DFT results

When Ca5SnTe6 (C2/m) is calculated with r2SCAN+rVV10, the Sn 5s orbital occupancy per atom is 1.9, the occupied Sn 5s band center relative to the valence band maximum is -5.25 eV, the Sn 5p orbital occupancy per atom is 1.8, the Te 5s orbital occupancy per atom is 1.8, the occupied Te 5s band center relative to the valence band maximum is -10.32 eV and the Te 5p orbital occupancy per atom is 5.2.
We ran r2SCAN on Ir2FeGa (Fm-3m) and found that its ħω_p (intraband, unscreened) is 4.42 eV, its lowest bulk plasmon energy is 21.04 eV, its solar-weighted absorptance of an optically thick sample is 48 %, its visible transmittance T_vis at a film thickness of 10 nm is 16 % and its absorptive part ε2 of the interband dielectric function averaged from 800 to 2500 nm is 15.
We ran r2SCAN on Sc2CBi (P6_3/mmc) and found that its barycentre of the filled part of the Bi 6p band referenced to the Fermi energy is -3.20 eV.
When C14H7Cl2FN2O3 (P-1) is calculated with r2SCAN+rVV10, the me* at 4° from b is 2.0 m0 and the conduction-band effective mass 11° off the bc-plane normal is 41 m0.
When CaPtN (P4_2/mmc) is calculated with r2SCAN, the DOS(EF) (with SOC) is 0.30 per eV per atom and the E_coh (SOC) is 4.83 eV/atom.
We ran r2SCAN on Rb2Mg5Pb3 (I4/mmm) and found that its absorptive part of the interband relative permittivity at 3 eV is 20 and its absorptive part of the interband relative permittivity at 5 eV is 1.6.
When InTa2Se4 (Imm2) is calculated with r2SCAN+rVV10 (remark: metallic, and in good metals electrons carry most of the heat), the B/G is 1.82, the longitudinal speed of sound is 3.33 km s⁻¹, the transverse speed of sound is 1.87 km s⁻¹, the Debye velocity is 2.08 km s⁻¹, the T_Debye is 214 K and the minimum lattice thermal conductivity κ_min is 0.47 W/mK.
When SrCaMnF6 (P312) is calculated with r2SCAN+U, the B/G is 2.59, the longitudinal speed of sound is 5.30 km s⁻¹, the transverse speed of sound is 2.67 km s⁻¹, the Debye velocity is 3.00 km s⁻¹, the T_Debye is 357 K and the minimum lattice thermal conductivity κ_min is 0.95 W/mK.